DFT results

| Formula | Space group | Functional | Remark | Result |
|---|---|---|---|---|
| Mn2CuSi | P4/mmm | PBEsol+DMFT | - | highest long-lived on-site d-electron moment in the paramagnetic (PM) phase 2.369 μB; largest instantaneous d-shell magnetic moment 2.867 μB |
| BaGa2As2O7 | R32 | DFT-HSE06 | - | calculated smallest direct gap 5.544 eV |
| Pd7Sn | Fm-3m | MACE-MPA-0 (machine-learned potential) | - | polycrystalline longitudinal elastic wave velocity vl 4.259 km/s; polycrystalline transverse sound velocity 1.978 km/s; Debye temperature ΘD from the average sound velocity 262.8 K |
| LaTi2PdAu | I4mm | DFT-HSE06 | - | bulk modulus B0 103 GPa |
| HfTiSi | P4/nmm | DFT-r2SCAN | - | room-temperature resistivity 34.0 uOhm cm |
| LiLaO2 | R-3m | MS2 | - | cell volume per atom 17.6 Å³ per atom |
| CaNiIn2 | Cmcm | DFT-PBEsol | - | calculated bandgap 0.00 eV |
| Cs2AcLaSe4 | P2/m | r2SCAN+SOC | doubtful | average electron effective mass 0.56 mₑ |